DFT results

Crystal, Space group, Method, Remark, Result
GaNbF6, Fm-3m, GGA-PBEsol, -, "lowest zone-center optical phonon frequency (negative if imaginary) -32.47 cm^-1; ⟨ε_∞⟩ 2.235; n_avg (long-wavelength limit, mean over directions) 1.495; Δn (n_e − n_o) 0.000"
Ga4B3P7, R3m, AM05, doubtful: it includes the strain energy of another functional's geometry, formation energy -0.2 eV atom⁻¹